DFT results

TASK run on normal near-interfacial Si-Si bond (Cl added) in SiO2-on-Si(001) model 2, 1.9 Å into the Si from interface 1 (remark: one site in one model; the passivant doesn't stay bonded at the defect; the defect moves or rebonds away from this site; its rebonding leaves an atom further out short of a bond; the same calculation in HSE06 missed its lab check) finished: Fermi energy relative to the Si VBM at which charge states 0 and -1 are equally stable = 0.12 eV
hybrid DFT (HSE06) run on Si vacancy with added H near the interface of HfO2 on Si(001), 3.1 Å into the Si from interface 1, the upper (001) face of Si against HfO2 (remark: one site in one model; the passivant doesn't stay bonded at the defect; includes a wider rearrangement of the stack; its rebonding leaves an atom further out short of a bond; the defect moves or rebonds away from this site; its depth differs with its charge; this method missed its lab check) finished: Fermi energy relative to the Si VBM at which charge states +3 and +2 are equally stable = 0.59 eV
hybrid DFT (HSE06) run on near-interface V_Si in the HfO2/SiO2/Si(110) gate stack, 2.8 Å into the Si from interface 1, the upper (110) face of Si against SiO2, at a site bonded to 4 Si (remark: one site in one model; one charge is only metastable; this method missed its lab check) finished: Fermi energy relative to the Si VBM at which charge states -1 and -2 are equally stable = 1.17 eV, (-1/-2) charge transition level below the CBM of Si = -0.04 eV, Et − Ev (-1/-2), a-SiO2 = 4.71 eV, E_CBM(a-SiO2) − ε(-1/-2) = 2.76 eV, Et − Ev (-1/-2), a-HfO2 = 4.03 eV, E_CBM(a-HfO2) − ε(-1/-2) = 1.53 eV
HISS run on Si vacancy plus 4 H atoms near the interface of Si3N4 on an Si(001) substrate, 1.2 Å into the Si from interface 1 (remark: one site in one model; one charge is only metastable; a nearby site is lower; a lower state of another sort isn't counted; includes a wider rearrangement of the stack; its depth differs with its charge; the same calculation in HSE06 missed its lab check) finished: Fermi energy relative to the Si VBM at which charge states +2 and +1 are equally stable = -0.59 eV
HISS run on Sn_Si close to the Si4O5N2–Si(001) interface, 1.2 Å into the amorphous Si4O5N2 from interface 2, at a site bonded to 1 N + 3 O (remark: one site in one model; one charge is only metastable; includes a wider rearrangement of the stack; the same calculation in HSE06 missed its lab check) finished: Fermi energy relative to the Si VBM at which charge states 0 and -1 are equally stable = 3.46 eV, Fermi energy relative to the Si VBM at which charge states 0 and -2 are equally stable = 2.28 eV